DFT results

Compound; Space group; Case; Theory; Remark; Result
cubic Mo (molybdenum); Im-3m; Ta_Mo at the 1/2⟨111⟩ edge dislocation, Burgers vector 1/2⟨111⟩, line along ⟨112⟩, glide plane (110), one defect per 7.7 Å of line; r2SCAN on PBEsol geometries; this method missed its lab check in other metals; dislocation binding energy E_b (E_b > 0 means attraction) 0.24 eV
bare Cu(100); -; "reaction HfCl4 → HfCl3* + Cl* at a full inhibitor layer of aniline (bound by aniline → C6H6N* + ½ H2; 3.9 per nm²), less one molecule per cell,, 1.01 nm² cell, gas at 10 Pa"; transition-state theory on optB88-vdW//r2SCAN+rVV10; "not checked against measurements; with estimated vibrations"; "Arrhenius activation energy E_a with the adsorbed state as initial state, T = 250 °C 0.70 eV; decadic logarithm of the rate coefficient in s⁻¹ for reaction out of the adsorbed state at 250 °C 6.3; log10(k_rev/s⁻¹) at 250 °C 11.8; log10 of the forward rate per site in s⁻¹ at 250 °C, ignoring the reverse reaction 4.1"